Within HSE06@PBE, TaNbO₅ (P2/m) (ε_biax = +1.5% in the (001) plane) is found to have a calculated energy gap of 3.67 eV.